Computed values

TaOS [Cmmm] | PBE | density of states within about 0.2 eV of the Fermi level 0.502 states/eV per atom | shear modulus (Hill average) 82.29 GPa | Young's modulus (Hill average) 212.5 GPa
ScNbInC [P-6m2] | PBE | density of states within about 0.2 eV of the Fermi level 0.381 states/eV per atom
TiNi₂Al [Fm-3m] | LDA | density of states within about 0.2 eV of the Fermi level 0.844 states/eV per atom | mean Fermi velocity 2.891 10⁵ m/s
Mg2Pb [Fm-3m], on the lattice of Mg2Sn | PBEsol (remark: doubtful) | density of states within about 0.2 eV of the Fermi level 0.079 states/eV per atom
Mn₆GaGe [P4/mmm] | PBE | density of states within about 0.2 eV of the Fermi level 1.159 states/eV per atom | spin polarisation near the Fermi level 29.02 % | largest spin moment on one atom 1.999 μB
IrNiAs [P4/nmm] | LDA (remark: doubtful) | density of states within about 0.2 eV of the Fermi level 0.141 states/eV per atom
Pd2GeSi [P21], on the lattice of Ni2GeSi | PBEsol | density of states within about 0.2 eV of the Fermi level 0.257 states/eV per atom
Ni₃Zn₃GaSb [Amm2], at 8 GPa | PBEsol | density of states within about 0.2 eV of the Fermi level 0.380 states/eV per atom
Fe₃Co₂Pd [Cmmm] | rSCAN | density of states within about 0.2 eV of the Fermi level 0.764 states/eV per atom | spin polarisation near the Fermi level -63.74 % | largest spin moment on one atom 3.145 μB
NbWS₂Se₂, free-standing 2D crystal, +0.75% biaxial strain in its plane | LDA | density of states within about 0.2 eV of the Fermi level 0.490 states/eV per atom
Hf₂GeSi₃ [C2] | LDA | density of states within about 0.2 eV of the Fermi level 0.299 states/eV per atom
BaMn₂As₂ [I4/mmm] | LDA (remark: doubtful) | density of states within about 0.2 eV of the Fermi level 0.380 states/eV per atom
La₂AlRuO₆ [P4/mmm] | LAK | density of states within about 0.2 eV of the Fermi level 0.397 states/eV per atom
In2HfZrSi2 [P-3m1], at 8 GPa | r2SCAN | density of states within about 0.2 eV of the Fermi level 0.607 states/eV per atom
HfTiSe₄ [P-3m1], on the lattice of HfTiS4 | r2SCAN+rVV10 | density of states within about 0.2 eV of the Fermi level 0.176 states/eV per atom
PtCu2 [P-3m1], +1% biaxial strain in the (0001) plane | PBE | density of states within about 0.2 eV of the Fermi level 0.382 states/eV per atom | mean Fermi velocity 7.930 10⁵ m/s | energy relative to the unstrained cell 2.703 meV/atom | mean in-plane stress, positive in tension 3.140 GPa
Nb | PBE | density of states within about 0.2 eV of the Fermi level 1.535 states/eV per atom | mean Fermi velocity 5.536 10⁵ m/s
SrCaMn₂Bi₄ [P4mm], +1.2% uniaxial strain along [100] | PBEsol (remark: not the ground state; doubtful) | density of states within about 0.2 eV of the Fermi level 0.645 states/eV per atom
Zn₃TlPAs₂ [P-6m2] | optB88-vdW | density of states within about 0.2 eV of the Fermi level 0.479 states/eV per atom
SmRuSi [P4/nmm], +0.8% biaxial strain in the (001) plane | PBEsol | density of states within about 0.2 eV of the Fermi level 3.685 states/eV per atom | spin polarisation near the Fermi level 91.57 % | largest spin moment on one atom 5.496 μB | energy relative to the unstrained cell 1.348 meV/atom | mean in-plane stress, positive in tension 1.558 GPa
WNbVSi₆ [P2], -2.4% uniaxial strain along [001] | LDA | density of states within about 0.2 eV of the Fermi level 0.400 states/eV per atom
MnPtTe2 [Imm2], +1.2% biaxial strain in the (001) plane | PBEsol | density of states within about 0.2 eV of the Fermi level 0.607 states/eV per atom | spin polarisation near the Fermi level -11.28 % | largest spin moment on one atom 3.471 μB | energy relative to the unstrained cell 1.865 meV/atom | mean in-plane stress, positive in tension 1.268 GPa
AuGa₃ [Amm2], +1.5% biaxial strain in the (001) plane | PBEsol | density of states within about 0.2 eV of the Fermi level 0.373 states/eV per atom | mean in-plane stress, positive in tension 0.824 GPa
TiVP₂S₆, free-standing 2D crystal, +1.6% biaxial strain in its plane | PBE (remark: doubtful) | density of states within about 0.2 eV of the Fermi level 0.259 states/eV per atom | spin polarisation near the Fermi level -99.57 % | largest spin moment on one atom 1.834 μB